Within hybrid DFT (HSE06), the point defect W_Ga in beta-Ga2O3 (charge +2, spin 1/2, on the Ga site with 6 O at a mean 2.00 Å, about Cs symmetry, nucleus: Ga with 4 O at 1.81 to 1.93 Å, 3.4 Å from the atom with the most spin) (remark: the isotropic part lacks core polarization) is found to have a ⁶⁹Ga principal hyperfine coupling constant (smallest in magnitude) of 4.74 MHz, an intermediate-magnitude principal value of the ⁶⁹Ga hyperfine tensor of 4.84 MHz and a ⁶⁹Ga A-tensor eigenvalue of largest magnitude of 6.03 MHz.
The point defect Ge_N in alpha-GaN (charge 0, spin 1/2, about C1 symmetry, nucleus: Ga with 3 N at 1.91 to 1.93 Å and 1 Ge at 2.33 Å, 2.33 Å from the atom with the most spin) was studied in hybrid DFT (HSE06) (remark: the isotropic part lacks core polarization), where its ⁶⁹Ga principal hyperfine coupling constant (smallest in magnitude) equals 151 MHz, its intermediate-magnitude principal value of the ⁶⁹Ga hyperfine tensor equals 151 MHz and its ⁶⁹Ga A-tensor eigenvalue of largest magnitude equals 347 MHz.
Within hybrid DFT (HSE06), the V_Ga–Al_Ga center in monoclinic InGaZnO4 in P2/m, No. 10 (Ga and Zn ordered in rows, charge -2, spin 1/2, about Cs symmetry, nucleus: Ga with 4 O at 1.80 to 1.94 Å, 4.09 Å from the atom with the most spin, mean of 2 alike) (remark: the isotropic part lacks core polarization) is found to have a ⁶⁹Ga principal hyperfine coupling constant (smallest in magnitude) of -2.20 MHz, an intermediate-magnitude principal value of the ⁶⁹Ga hyperfine tensor of -2.63 MHz and a ⁶⁹Ga A-tensor eigenvalue of largest magnitude of -2.96 MHz.